## Al₃B₂NP₄ [R3m, no. 160]
PET-MAD-S 1.6 (machine-learned potential) results
shear modulus (Hill average): 81.59 GPa
Young's modulus (Hill average): 198.8 GPa
elastic constant C11: 213.6 GPa
elastic constant C12: 47.25 GPa
elastic constant C13: 60.64 GPa
elastic constant C33: 313.6 GPa

## gamma-triphosphorus pentanitride [Imm2, no. 44], uniaxial [100] strain of -3%, laterally clamped
DD-r2SCANH results
calculated smallest direct gap: 5.558 eV

## YLiSe₂ [R3m, no. 160]
SG4 results
remark: without LO-TO splitting
top optical phonon: 273 cm-1

## BaCuSb [P-6m2]
PET-OMAD-S (machine-learned potential) results
energy of formation: -0.67 eV/atom

## RbCsH₄N₂ [Pm, no. 6], biaxial ε_∥ = -1.5%, (001) plane
r²SCAN results
volume: 16.3 Å³/atom

## NaLiZrSe3 [C2/m]
GGA-PBEsol results
calculated smallest direct gap: 1.255 eV

## YSc₂ [P6/mmm, no. 191]
r²SCAN results
density of states within about 0.2 eV of the Fermi level: 2.048 states/eV per atom
mean Fermi velocity: 2.052 10⁵ m/s
Drude plasma energy (mean over directions): 3.141 eV
Drude plasma energy (in the basal plane): 2.870 eV
Drude plasma energy (along c): 3.622 eV
resistivity times mean free path, ρλ (mean over directions): 11.59 10⁻¹⁶ Ω m²

## SnSi₂ [I4₁/amd, no. 141], biaxial ε_∥ = -1.5%, (001) plane
PET-OMat-S (machine-learned potential) results
mean lattice thermal conductivity at 300 K: 35.47 W/(m K)
lattice thermal conductivity across the c axis at 300 K: 40.59 W/(m K)
lattice thermal conductivity along the c axis at 300 K: 25.22 W/(m K)
mean lattice thermal conductivity at 300 K with a single isotope of each element: 39.81 W/(m K)

## WSSe [R3m, no. 160], biaxial ε_∥ = +1%, (0001) plane
PBEsol on HSE06 bands+SOC results
remark: doubtful
electron mobility at 300 K (mean over directions): 158.0 cm²/(V s)
electron mobility at 300 K (in the strained plane, on average): 225.5 cm²/(V s)

## LiYS2 [R-3m]
PET-OMAD-S (machine-learned potential) results
mean lattice thermal conductivity at 300 K: 3.287 W/(m K)
lattice thermal conductivity across the c axis at 300 K: 4.129 W/(m K)
lattice thermal conductivity along the c axis at 300 K: 1.602 W/(m K)
mean lattice thermal conductivity at 300 K with a single isotope of each element: 3.296 W/(m K)

## Ti₆GeSi [P6̄m2, no. 187]
PET-OMat-S (machine-learned potential) results
volume: 15.9 Å³/atom

## Ir₂B₃ [P6₃/mmc, no. 194]
LAK results
density of states within about 0.2 eV of the Fermi level: 0.199 states/eV per atom